We ran HSE06 on r²SCAN geometries on cubic BN (F-43m) with C on 6.25% of the N sites (5.3×10²¹ cm⁻³) (periodic array of neutral dopants, at the undoped r2SCAN lattice, no spin-orbit coupling) (remark: this method missed its lab check; the mass is rough, as the band is strongly mixed) and found that its hole optical mass is 0.736 m0 and its ħω_p is 3.16 eV.
When Sb-doped 2H-MoS₂ (P63/mmc) with 1% of S sites substituted (3.7×10²⁰ cm⁻³) (layered bulk, neutral dopants in a periodic supercell, undoped r2SCAN+rVV10 lattice parameters, without SOC) is calculated with r²SCAN on r²SCAN+rVV10 geometries (remark: the same calculation in HSE06 missed its lab check), the hole optical mass is 0.851 m0 and the ħω_p is 0.773 eV.